First-principles data

r²SCAN run on monoclinic Ca₃Au₂Sn₂ (No. 12) finished: Fermi-level DOS including spin-orbit effects = 0.30 per eV per atom
r²SCAN run on NiPt3Sn (Pnma) finished: Fermi-level DOS including spin-orbit effects = 0.63 per eV per atom
r²SCAN run on hexagonal Hf₃AsP₂ (No. 194) finished: Fermi-level DOS including spin-orbit effects = 0.40 per eV per atom
r²SCAN run on tetragonal Y₂RhIr₄Ge₃ (No. 115) finished: Fermi-level DOS including spin-orbit effects = 0.44 per eV per atom